LDA predicts that monoclinic Y7InO12 in #6 (remark: doubtful: it includes the strain energy of another functional's geometry) has an energy of mixing from Y2O3 and In2O3 in the P21/m structure of 17.39 meV/atom.

SevenNet-0 (machine-learned potential) predicts that monoclinic YIn3O6 in #6 (remark: doubtful: the cell and its end members may not have kept one structure) has an energy of mixing from Y2O3 and In2O3 in the P21/m structure of -0.550 meV/atom.